crystal  space group  case  method  remark  result  expt.
K6MgI8  Fm-3m  -  r²SCAN+rVV10  -  density ρ 3.19 g cm⁻³; E$_{compound}$ − E$_{competing}$ phases 23 meV atom⁻¹; energy of cohesion 2.84 eV/atom  -
δ-SrSiO$_{3}$  -  N$_\text{O}$  the study of a defect (r²SCAN, against HSE06's band edges)  -  defect formation energy for a midgap Fermi level, minimized over the allowed atomic chemical potentials 1.45 eV  -
BaPd$_{2}$Bi$_{2}$  No. 11  -  r²SCAN+rVV10  -  E$_{form}$ -0.71 eV/atom  -
YRhO3  Cmcm  Sr on Y's site  the study of a defect (r²SCAN, against HSE06's band edges)  -  defect formation energy for a midgap Fermi level, minimized over the allowed atomic chemical potentials 0.26 eV  -
Ba2Nb2TeO10  Pbca  -  HSE06  -  calculated VBM–CBM gap 4.95 eV  -
CoIrSi2  P21/m  -  r2SCAN  -  calculated VBM–CBM gap 0.00 eV  -
ordered Hf$_{0.5}$Ti$_{0.5}$O$_{2}$  No. 13  -  HSE06  -  calculated VBM–CBM gap 4.94 eV  Hf0.5Ti0.5O2 (orthorhombic, Pbcn): optical gap = 3.42 eV (film, annealed, indirect allowed transition, XPS Hf:Ti 0.38:0.62, optical absorption)
In$_{6}$AlAs$_{7}$  No. 8  -  r²SCAN+rVV10  -  compression modulus 62 GPa  -
ordered GeSe$_{0.75}$S$_{0.25}$  No. 160  -  r²SCAN+rVV10  -  compression modulus 40 GPa  -
Pd$_{2}$AuAl  No. 139  -  r2SCAN  -  net spin moment 0.00 μB/atom  -
(111)-oriented HfSi surface  No. 63  -  PBEsol  -  surface energy γ 1.78 J/m²  -
Nd3MgAlS7  P63  (20-21) surface  r2SCAN  -  surface energy γ 0.76 J/m²  -
LiCoC$_{4}$O$_{4}$  No. 215  -  r2SCAN  -  compression modulus 31 GPa  -
CdIr$_{2}$Se$_{4}$  No. 227  -  HSE06  -  calculated VBM–CBM gap 1.63 eV  -
CsTh$_{6}$Al$_{7}$Si$_{11}$  No. 187  -  r2SCAN  -  density ρ 6.02 g cm⁻³; E$_{compound}$ − E$_{competing}$ phases 7 meV atom⁻¹; energy of cohesion 4.97 eV/atom; DOS(E$_{F}$) 0.47 per eV per atom  -
Th$_{2}$ZrN$_{3}$  No. 164  -  r2SCAN  -  net spin moment 0.00 μB/atom  -
(110)-oriented Mn$_{8}$Co$_{13}$Sb$_{8}$ surface  No. 216  -  r2SCAN  -  surface energy γ 1.43 J/m²  -
SiTe$_{3}$O$_{8}$  No. 206  face: (1 0 0)  a search for surface states (r²SCAN)  a learned potential puts a cut that couldn't be used 0.64 J/m² lower  calculated energy range of the band gap covered by surface states 1.75 eV; calculated in-gap extent of occupied surface states above the bulk VBM 0.55 eV; calculated energy depth to which empty surface states extend into the bandgap 1.20 eV  -
Mg$_{4}$MnNbN$_{6}$  No. 5  -  r2SCAN  -  E$_{form}$ -0.93 eV/atom  -
TiS$_{2}$  No. 166  -  QSGW with the vertex  -  E$_{g}$ (QSGW with vertex corrections) 0.30 eV; minimum vertical gap E$_{g}$,dir at the vertex-corrected QSGW level 0.83 eV  TiS2 (CdI2 type, P-3m1): band gap = 0.3 eV (single crystal)
SrZn$_{3}$Te$_{4}$  No. 121  -  r2SCAN  -  E$_{form}$ -0.76 eV/atom  -
CaAl$_{2}$ThO$_{6}$  No. 155  -  r2SCAN  -  E$_{form}$ -3.56 eV/atom  -
Ta$_{3}$Ir$_{4}$Al$_{2}$Sb$_{3}$  No. 215  -  a fit to the RPA's screening (on r²SCAN's bands)  -  inverse range of the dielectric screening 1.38 Å⁻¹  -
(201)-oriented Th$_{2}$Co$_{2}$In surface  No. 127  -  RPBE  -  RPBE E$_{ads}$(N$_{2}$, molecular) -0.53 eV  -